DFT results

We ran LAK on rock-salt ZrN [Fm-3m] (remark: doubtful: it includes the strain energy of another functional's geometry) and found that its energy relative to the NiAs-type phase is -331.5 meV atom⁻¹.
We ran LDA on WC-type MoN (remark: doubtful: it includes the strain energy of another functional's geometry) and found that its energy relative to the NiAs-type phase is 98.16 meV atom⁻¹.
We ran WC on TiTe [F-43m, No. 216] (remark: doubtful: it includes the strain energy of another functional's geometry) and found that its energy relative to the NiAs-type phase is 607.6 meV atom⁻¹.